First-principles data

| formula | system | method | remark | decadic logarithm of the barrier-crossing frequency per vacant site in s⁻¹ from the gas at 1 Torr and 25 °C | decadic logarithm of the barrier-crossing frequency per vacant site in s⁻¹ from the gas at 1 Torr and 250 °C | decadic logarithm of the barrier-crossing frequency per vacant site in s⁻¹ from the gas at 1 Torr and 600 °C |
|---|---|---|---|---|---|---|
| amorphous SiO2 with an areal fluorine density of 4.1 atoms/nm² | etch step (*O)2SiF2 + COF2(g) → (*O)SiF3 + *OCOF (COF2 breaking the Si-O back bond; once the site has reacted with 1 HF), at the Si that starts bonded to F at 1.56, F at 1.57, O at 1.60 and O at 1.60 Å, whose 1.60 Å bond breaks, 1.45 nm² cell | transition-state theory on RPBE//r2SCAN+rVV10 | r2SCAN+rVV10 missed its lab check on barriers; one patch of a glass that a learned potential made; one site of one small amorphous model; the surface is metastable, as it has a lower form | -40.7 | -23.1 | -13.5 |